DFT results

The (001) surface of monoclinic Sn4Ge3 (C2/m, no. 12) (12.3 Å thin film) was studied in PBEsol, where its density of states within about 0.2 eV of the Fermi energy equals 0.428 states/eV per atom.
The (001) surface of NaCl-type ScP (15.8 Å thin film) was studied in PW91, where its density of states within about 0.2 eV of the Fermi energy equals 0.126 states/eV per atom.